The reaction Sn-O + NH3 → Sn-NH2 + H-O of one molecule with one Sn-O bond in SnO2 (amorphous) (representative Sn–O bond of 2.12 Å, attacked Sn 6-coordinated by O, leaving O bonded to 4 Sn at 95°, 100° and 117° to the bond, product state) was studied in r2SCAN+rVV10 (remark: a learned potential made the glass; other bonds change too), where its distance from the attacked Sn to the leaving O equals 2.87 Å, its distance from the attacked Sn to the molecule's N equals 2.14 Å, its distance from the molecule's N to the transferred H equals 1.83 Å and its distance from the leaving O to the transferred H equals 0.97 Å.